ordered PbHf0.5Ti0.5O3 [Pmm2], +1.5% strain applied along the [010] axis; DFT (PBE); unit cell dimension a: 4.047 Å; unit cell dimension b: 8.132 Å; cell parameter along the c axis: 4.245 Å; ρ: 8.756 g/cm³; mean nearest-neighbor separation: 2.060 Å; shortest Ti–neighbor distance in the first coordination shell: 1.766 Å
CaAu5 [F-43m], ε_biax = -3% in the (111) plane; RPBE; theoretical electronic band gap: 0.0 eV [lab value: unstrained CaAu5 (AuBe5 type, F-43m): band gap = 0 eV (a metal, no gap)]